Crystal  Space group  Case  Theory  Remark  Formation energy [eV]
CsAg3Se2  C2/m  neutral Se vacancy (site 2 of 2), 36-atom cell, from the pure elements  HSE06  doubtful: it includes the strain energy of another functional's geometry  1.9
Ti3WAl2C2  P3m1, #156  neutral W antisite on the Al site (WAl) (next to 6 Al and 6 Ti), 32-atom cell, chemical potentials of the pure elements  LDA  doubtful: it includes the strain energy of another functional's geometry  2.4
In2GaN3  R3, #146  neutral Ga vacancy (VGa) (site 2 of 2), 24-atom cell, chemical potentials of the pure elements  HSE06  doubtful: it includes the strain energy of another functional's geometry  7.4
NbWSe3Te  P3m1, #156  neutral Te vacancy (VTe) (site 2 of 2), 48-atom cell, chemical potentials of the pure elements  PET-MAD-S 1.6 (machine-learned potential)  doubtful: it includes the strain energy of another functional's geometry  2.2
Rb2NaVF6  Fm-3m  neutral Rb vacancy, 30-atom cell, from the pure elements  PBEsol  -  2.4
TaNiGa  F-43m  neutral Ni vacancy, 24-atom cell, from the pure elements  PET-OMat-S+D3(BJ) (machine-learned potential)  -  2.7
NbPdGe  P-62m, #189  neutral Pd antisite on the Ge site (PdGe) (next to 6 Nb and 3 Pd), 27-atom cell, chemical potentials of the pure elements  SevenNet-l3i5 (machine-learned potential)  -  1.0
SnGe11  Pmm2, #25  neutral Li in an interstitial position (Li(i)), 24-site supercell, μ_Ge at the Ge-rich limit  optB88-vdW  doubtful: it includes the strain energy of another functional's geometry  0.2